DFT-HSE06 gives alpha-quartz SiO₂ (P3₂21) a calculated band gap of 7.81 eV. In the lab, SiO2 (P3221) shows a band gap of 9.0 eV (quartz, approximate). DFT-HSE06 gives Pd₂NiTi₃Ge₃ (Amm2) (ε_[100] = +1.5%, uniaxial) a calculated band gap of 0.00 eV. DFT-r2SCAN predicts that VRh3 (Pm-3m) (+2.4% uniaxial strain along [001]) has a calculated band gap of 0.00 eV. r2SCANh gives PdP2O6 (Pmna) (+3% uniaxial strain along [100], other dimensions held) a calculated band gap of 3.16 eV. DFT-HSE06 predicts that Cs2ZnCl3F2 (Amm2) has a calculated band gap of 0.00 eV. DFT-r2SCAN predicts that ZnHgSSe (Pmm2) has a calculated band gap of 0.51 eV. DFT-HSE06 gives PtRh₂LaB (P4/mmm) (constrained to the YRh₂PtB lattice) a calculated band gap of 0.00 eV. TASK predicts that MoBaSe₄ (I4₁/a) has a calculated band gap of 1.04 eV. DFT-r2SCAN predicts that Ag₂Na₄PSb (Amm2) has a calculated band gap of 0.94 eV. DFT-HSE06 predicts that Cu₃Si (Pm3̄m) (constrained to the Cu₃Ge lattice) has a calculated band gap of 0.00 eV. HSE06@PBE gives KNO3 (R3m) (+1% biaxial strain in the (10-10) plane) a calculated band gap of 5.16 eV. DFT-PBEsol gives RuLaBa₂O₆ (R3̄) (uniaxial strain ∥ [0001]: +2%, transverse dimensions constant) (remark: not the ground state) a calculated band gap of 0.16 eV.